DFT results

| Compound | Symmetry | Method | Result | observed |
|---|---|---|---|---|
| F$_{6}$ScV | #225 | r2SCAN+U shifted to the HSE06 gap | refractive index at long wavelengths 1.46; electronic permittivity 2.13; refractive index at 589 nm 1.47; Abbe number 53; onset of direct absorption at 1 per μm 3.74 eV; calculated onset above band gap 0.18 eV | - |
| Cl$_{4}$IIn$_{5}$ | #12 | r2SCAN+rVV10 shifted to the HSE06 gap | refractive index at long wavelengths 2.66; electronic permittivity 7.10; refractive index at 589 nm 3.16; birefringence at long wavelengths 0.120; birefringence at 589 nm 0.373; onset of direct absorption at 1 per μm 1.40 eV | - |
| C17H14O4 | P-1 | r2SCAN+rVV10 shifted to the HSE06 gap | refractive index at long wavelengths 1.96; electronic permittivity 3.83; refractive index at 589 nm 2.16; birefringence at long wavelengths 0.752; birefringence at 589 nm 1.122; onset of direct absorption at 1 per μm 2.67 eV | - |
| F$_{12}$MnP$_{2}$ | #2 | r2SCAN+U+rVV10 shifted to the HSE06 gap | refractive index at long wavelengths 1.42; electronic permittivity 2.01; refractive index at 589 nm 1.42; birefringence at long wavelengths 0.002; birefringence at 589 nm 0.002; Abbe number 120 | - |
| RbK2PuI6 | R3 | r2SCAN+rVV10 shifted to the HSE06 gap | refractive index at long wavelengths 1.72; electronic permittivity 2.97; refractive index at 589 nm 1.76; birefringence at long wavelengths 0.005; birefringence at 589 nm 0.006; Abbe number 29 | - |
| O$_{3}$TiTl$_{2}$ | #62 | r2SCAN shifted to the HSE06 gap | refractive index at long wavelengths 2.27; electronic permittivity 5.16; refractive index at 589 nm 2.39; birefringence at long wavelengths 0.089; birefringence at 589 nm 0.103; Abbe number 13 | - |
| Ca$_{2}$O$_{8}$Ti$_{3}$ | #12 | r2SCAN shifted to the HSE06 gap | refractive index at long wavelengths 2.07; electronic permittivity 4.27; refractive index at 589 nm 2.12; birefringence at long wavelengths 0.123; birefringence at 589 nm 0.140; Abbe number 26 | - |
| N$_{4}$NpSr$_{4}$ | #12 | r2SCAN+rVV10 shifted to the HSE06 gap | refractive index at long wavelengths 3.23; electronic permittivity 10.4; refractive index at 589 nm 2.33; birefringence at long wavelengths 0.752; birefringence at 589 nm 1.105; onset of direct absorption at 1 per μm 0.77 eV | - |
| B$_{2}$GdK$_{3}$O$_{6}$ | #58 | r2SCAN shifted to the HSE06 gap | refractive index at long wavelengths 1.64; electronic permittivity 2.69; refractive index at 589 nm 1.66; birefringence at long wavelengths 0.035; birefringence at 589 nm 0.037; Abbe number 53 | - |
| MnO$_{8}$PaPu$_{2}$ | #2 | r2SCAN shifted to the HSE06 gap | refractive index at long wavelengths 2.31; electronic permittivity 5.36; refractive index at 589 nm 2.43; birefringence at long wavelengths 0.197; birefringence at 589 nm 0.234; onset of direct absorption at 1 per μm 2.87 eV | - |
| F$_{2}$FeO$_{4}$PSr | #14 | r2SCAN+U shifted to the HSE06 gap | refractive index at long wavelengths 1.72; electronic permittivity 2.96; refractive index at 589 nm 1.75; birefringence at long wavelengths 0.094; birefringence at 589 nm 0.116; Abbe number 27 | - |
| AST zeolite silica | #225 | r2SCAN shifted to the HSE06 gap | refractive index at long wavelengths 1.34; electronic permittivity 1.80; refractive index at 589 nm 1.35; Abbe number 85; onset of direct absorption at 1 per μm 9.14 eV; calculated onset above band gap 1.86 eV | SiO2 (amorphous): electronic permittivity 2.13 (293 K, square of refractive index); SiO2 (quartz, P3121): refractive index 1.553 (at 589.3 nm, 293 K) |
| Cu$_{2}$Se$_{3}$Ti | #11 | r2SCAN+rVV10 shifted to the HSE06 gap | refractive index at long wavelengths 3.41; electronic permittivity 11.7; refractive index at 589 nm 3.86; birefringence at long wavelengths 0.996; birefringence at 589 nm 1.503; onset of direct absorption at 1 per μm 0.94 eV | - |
| BeTe$_{2}$Zn | #122 | r2SCAN+rVV10 shifted to the HSE06 gap | refractive index at long wavelengths 2.68; electronic permittivity 7.19; refractive index at 589 nm 2.87; birefringence at long wavelengths 0.027; birefringence at 589 nm 0.034; Abbe number 12 | - |
| AcBiCs$_{2}$S$_{4}$ | #10 | r2SCAN+rVV10 shifted to the HSE06 gap | refractive index at long wavelengths 2.39; electronic permittivity 5.71; refractive index at 589 nm 2.57; birefringence at long wavelengths 0.154; birefringence at 589 nm 0.223; onset of direct absorption at 1 per μm 2.99 eV | - |
| NdPuZn2Sb2O2 | P4mm | r2SCAN shifted to the HSE06 gap | refractive index at long wavelengths 3.53; electronic permittivity 12.5; refractive index at 589 nm 3.83; birefringence at long wavelengths 0.080; birefringence at 589 nm 0.078; onset of direct absorption at 1 per μm 0.78 eV | - |